Calculated properties

ZnInGaO4 (space group R3m), Mg on In's site, ordered model, charge +1
functional: hybrid DFT (HSE06)
on-site spring constant k_min of magnesium in the most compliant direction: 4.9 eV/Å²
intermediate principal value of the onsite force-constant tensor Φii of the magnesium atom: 13.1 eV/Å²
Mg self-force constant along the stiffest principal axis: 13.3 eV/Å²